Computed values

With HSE06 (partly with r2SCAN force constants) + T-matrix and Boltzmann transport, we obtain for Al on the Si site (AlSi) in 4H-silicon carbide (4H structure, h site of the Si sublattice, defect charge -1, 1 × 10^20 defects per cm³, scattering by free carriers omitted, mean over directions) (remark: the same calculation in r2SCAN missed its lab check on dopants that give free carriers; the defect's scattering is probably a little low) a lattice thermal conductivity at 300 K (free paths limited by boundaries to 20 nm) of 31.4 W/(m K), a lattice thermal conductivity at 300 K (free paths limited by boundaries to 100 nm) of 87.6 W/(m K) and a lattice thermal conductivity at 300 K (free paths limited by boundaries to 1000 nm) of 216 W/(m K).